Computed values

r²SCAN predicts that Cs2Pt4Ge3Si in Amm2 has a bulk elastic modulus of 37 GPa.

r²SCAN predicts that Cu2HgO4 in I41/a has an electronic dielectric permittivity ε_el (r2SCAN meta-GGA) of 11.13.

r²SCAN gives MgCoSi in P4/nmm a volume per atom of 14.4 A^3/atom.

r²SCAN gives SrNb2Se4(010) surface in Pbcm a valence band maximum below the vacuum level of 1.47 eV.

r²SCAN gives Sc5Nb6N12 in R-3m a G of 190 GPa and a Young's modulus of 464 GPa.

r2SCAN+rVV10 predicts that GdSnI8O23Cl in P1 has a volume per atom of 16.0 A^3/atom.

HSE06 gives TlAuS2 in C2/m a magnetic moment per atom of 0.00 Bohr magnetons per atom.

r²SCAN predicts that BaGdO2 in R-3m has a magnetic moment per atom of 0.00 Bohr magnetons per atom.